DFT results

- strontium yttrium fluoride SrY2F8 (space group P4/mmm), substitutional chlorine on the fluorine site, substitution level 1/24: DFT (LDA) (remark: doubtful: it includes the strain energy of another functional's geometry) substitution energy 2.59 eV